Calculated properties

r²SCAN run on monoclinic BaPt2Ge2 (#15) finished: mean imaginary part of the interband dielectric function from 800 to 2500 nm = 25
r²SCAN run on orthorhombic Zr3NiIr2Zn2Al (#38) finished: mean imaginary part of the interband dielectric function from 800 to 2500 nm = 41
r²SCAN run on monoclinic PdSnAs2 (#12) finished: mean imaginary part of the interband dielectric function from 800 to 2500 nm = 28
r²SCAN run on tetragonal PdAg4Au4 (#139) finished: mean imaginary part of the interband dielectric function from 800 to 2500 nm = 29
r²SCAN run on tetragonal MgIr8 (#139) finished: mean imaginary part of the interband dielectric function from 800 to 2500 nm = 107
r²SCAN run on orthorhombic Au5Ga (#65) finished: mean imaginary part of the interband dielectric function from 800 to 2500 nm = 41
r²SCAN run on rhombohedral LuAu3Al7 (#167) finished: mean imaginary part of the interband dielectric function from 800 to 2500 nm = 25
r²SCAN run on tetragonal V2MoFe (#123) finished: mean imaginary part of the interband dielectric function from 800 to 2500 nm = 40
r²SCAN run on tetragonal LaNiAuSi2 (#119) finished: mean imaginary part of the interband dielectric function from 800 to 2500 nm = 21
r²SCAN run on Pd7AgTe2 (I4/mmm) finished: mean imaginary part of the interband dielectric function from 800 to 2500 nm = 40
r²SCAN run on IrZn (C2/m) finished: mean imaginary part of the interband dielectric function from 800 to 2500 nm = 29
r²SCAN run on monoclinic MgAu3In (#8) finished: mean imaginary part of the interband dielectric function from 800 to 2500 nm = 51